Y5Co2Rh in I4/mcm / r²SCAN / PDOS(E_F) of yttrium 4d orbitals per eV per atom of Y: 0.77 / PDOS(E_F) of cobalt 3d orbitals per eV per atom of Co: 0.65 / PDOS(E_F) of rhodium 4d orbitals per eV per atom of Rh: 0.18
Ba2Pt4Zn5 in Fmmm / r²SCAN / PDOS(E_F) of barium 5d orbitals per eV per atom of Ba: 0.43 / PDOS(E_F) of platinum 5d orbitals per eV per atom of Pt: 0.12 / PDOS(E_F) of zinc 3d orbitals per eV per atom of Zn: 0.006
Ca3CuZn8 in R3m / r²SCAN / PDOS(E_F) of calcium 3d orbitals per eV per atom of Ca: 0.53 / PDOS(E_F) of copper 3d orbitals per eV per atom of Cu: 0.079 / PDOS(E_F) of zinc 3d orbitals per eV per atom of Zn: 0.008
Sc5HfAl4 in P4/mmm / r²SCAN / PDOS(E_F) of scandium 3d orbitals per eV per atom of Sc: 0.73 / PDOS(E_F) of hafnium 5d orbitals per eV per atom of Hf: 1.15 / PDOS(E_F) of aluminum 3p orbitals per eV per atom of Al: 0.21
MgCo2In5 in P42/m / r²SCAN / PDOS(E_F) of cobalt 3d orbitals per eV per atom of Co: 0.19 / PDOS(E_F) of indium 5s orbitals per eV per atom of In: 0.017 / PDOS(E_F) of indium 5p orbitals per eV per atom of In: 0.088
Ba2AsSe5 in Cm / r2SCAN+rVV10 / PDOS(E_F) of barium 5d orbitals per eV per atom of Ba: 0.054 / PDOS(E_F) of arsenic 4s orbitals per eV per atom of As: 0.11 / PDOS(E_F) of arsenic 4p orbitals per eV per atom of As: 0.16 / PDOS(E_F) of selenium 4p orbitals per eV per atom of Se: 0.25
Ca4AgAu3 in I4/mmm / r²SCAN / PDOS(E_F) of calcium 3d orbitals per eV per atom of Ca: 0.72 / PDOS(E_F) of silver 4d orbitals per eV per atom of Ag: 0.032 / PDOS(E_F) of gold 5d orbitals per eV per atom of Au: 0.048
YAu2Cd in Fm-3m / r²SCAN / PDOS(E_F) of yttrium 4d orbitals per eV per atom of Y: 1.02 / PDOS(E_F) of gold 5d orbitals per eV per atom of Au: 0.069 / PDOS(E_F) of cadmium 4d orbitals per eV per atom of Cd: 0.008
Ba2Pt6GaSn in C2/m / r²SCAN / PDOS(E_F) of barium 5d orbitals per eV per atom of Ba: 0.14 / PDOS(E_F) of platinum 5d orbitals per eV per atom of Pt: 0.22 / PDOS(E_F) of gallium 4s orbitals per eV per atom of Ga: 0.065 / PDOS(E_F) of gallium 4p orbitals per eV per atom of Ga: 0.29 / PDOS(E_F) of tin 5s orbitals per eV per atom of Sn: 0.059 / PDOS(E_F) of tin 5p orbitals per eV per atom of Sn: 0.33
Hf4PN3 in P63/mmc / r²SCAN / PDOS(E_F) of hafnium 5d orbitals per eV per atom of Hf: 0.27 / PDOS(E_F) of phosphorus 3p orbitals per eV per atom of P: 0.067 / PDOS(E_F) of nitrogen 2p orbitals per eV per atom of N: 0.050
Y2Ru2Si2C in C2/m / r²SCAN / PDOS(E_F) of yttrium 4d orbitals per eV per atom of Y: 0.53 / PDOS(E_F) of ruthenium 4d orbitals per eV per atom of Ru: 0.50 / PDOS(E_F) of silicon 3p orbitals per eV per atom of Si: 0.25 / PDOS(E_F) of carbon 2p orbitals per eV per atom of C: 0.14
YWC2 in Pnma / r²SCAN / PDOS(E_F) of yttrium 4d orbitals per eV per atom of Y: 0.29 / PDOS(E_F) of tungsten 5d orbitals per eV per atom of W: 0.49 / PDOS(E_F) of carbon 2p orbitals per eV per atom of C: 0.15
Ca2LaIr9 in R-3m / r²SCAN / PDOS(E_F) of calcium 3d orbitals per eV per atom of Ca: 0.15 / PDOS(E_F) of lanthanum 5d orbitals per eV per atom of La: 0.31 / PDOS(E_F) of lanthanum 4f orbitals per eV per atom of La: 0.081 / PDOS(E_F) of iridium 5d orbitals per eV per atom of Ir: 1.09
La2AuGa10 in I4/mmm / r²SCAN / PDOS(E_F) of lanthanum 5d orbitals per eV per atom of La: 0.31 / PDOS(E_F) of lanthanum 4f orbitals per eV per atom of La: 0.13 / PDOS(E_F) of gold 5d orbitals per eV per atom of Au: 0.057 / PDOS(E_F) of gallium 4s orbitals per eV per atom of Ga: 0.054 / PDOS(E_F) of gallium 4p orbitals per eV per atom of Ga: 0.16
Cu5Sb in Cmmm / r²SCAN / PDOS(E_F) of copper 3d orbitals per eV per atom of Cu: 0.10 / PDOS(E_F) of antimony 5s orbitals per eV per atom of Sb: 0.054 / PDOS(E_F) of antimony 5p orbitals per eV per atom of Sb: 0.54
Ac3ZnFe2O9 in P-3m1 / r2SCAN+U / PDOS(E_F) of zinc 3d orbitals per eV per atom of Zn: 0.063 / PDOS(E_F) of iron 3d orbitals per eV per atom of Fe: 0.16 / PDOS(E_F) of actinium 6d orbitals per eV per atom of Ac: 0.002 / PDOS(E_F) of actinium 5f orbitals per eV per atom of Ac: 0.003 / PDOS(E_F) of oxygen 2p orbitals per eV per atom of O: 0.13